Simulation summary

Crystal & Symmetry & Case & Functional & Remark & Result \\
\hline
trigonal Mg$_{2}$Ga$_{2}$S$_{3}$Te$_{2}$ & #164 & - & PBEsol+D3 & - & effective mass of electrons 0.29 m₀ \\
rhombohedral Rb$_{3}$LuBr$_{6}$ & #148 & - & GGA-PBEsol & - & static k value 6.1 \\
tetragonal TiNb$_{5}$Sb$_{2}$ & #115 & - & SG4 & - & density of states within about 0.2 eV of the Fermi energy 0.970 states/eV per atom \\
trigonal HfZr$_{2}$C$_{3}$ & #156 & (0001) biaxial strain, ε = +1.6% & SevenNet-l3i5 (machine-learned potential) & - & lowest zone-center optical phonon frequency (negative if imaginary) 80.15 cm⁻¹ \\
monoclinic ordered Ge$_{0.5}$Sn$_{0.5}$SSe & #8 & - & HISS & - & calculated smallest direct gap 1.551 eV \\
monoclinic Mg$_{2}$BeO$_{3}$ & #9 & - & GGA-PBEsol & - & G$_{VRH}$ 59.35 GPa; VRH Young's modulus 156.3 GPa; Voigt-Reuss-Hill Poisson ratio ν$_{VRH}$ 0.317; longitudinal wave speed c$_{L}$ in a polycrystal 8.703 km s⁻¹; transverse elastic wave velocity in the polycrystal 4.505 km s⁻¹ \\
rhombohedral Au$_{2}$CuSn & #160 & - & HSE03 & - & calculated band gap 0.00 eV \\
rhombohedral MgBe$_{2}$Zn$_{2}$S$_{5}$ & #160 & - & GGA-PBEsol & - & refractive index difference n$_{e}$ − n$_{o}$ 0.001 \\
cubic Mn$_{4}$Rh$_{4}$BiSb$_{3}$ & #215 & - & HSE & - & magnetization M 1.32 μB per atom \\
tetragonal ordered In$_{0.25}$Ga$_{0.5}$Al$_{0.25}$As & #111 & - & HSE & - & calculated smallest direct gap 1.354 eV \\
tetragonal PdNi$_{2}$In & #123 & - & r²SCAN & without LO-TO splitting & maximum zone-center phonon frequency (no LO-TO splitting) 239 cm⁻¹ \\
orthorhombic IrSiGe & #31 & - & GAM & - & density of states within about 0.4 eV of the Fermi energy 0.314 states/eV per atom; excess enthalpy over a mechanical mixture of Pnnm IrGe$_{2}$ and Pnnm IrSi$_{2}$ -12.28 meV/atom \\
rhombohedral NaScO$_{2}$ & #166 & at 12 gigapascals & r²SCAN & - & lowest zone-center optical phonon frequency (negative if imaginary) -407.8 cm⁻¹ \\
tetragonal Li$_{3}$InAl$_{2}$Se$_{6}$ & #82 & - & HSE & - & calculated smallest direct gap 3.373 eV \\
rhombohedral ordered Mg$_{0.5}$Cd$_{0.25}$Zn$_{0.25}$O & #166 & at 10 gigapascals & r2SCANh & - & calculated band gap 3.53 eV \\
TiNbAgAl5 & P4/mmm & on the lattice of TiNbCuAl5 & BEEF-vdW & - & density of states within about 0.2 eV of the Fermi energy 0.742 states/eV per atom \\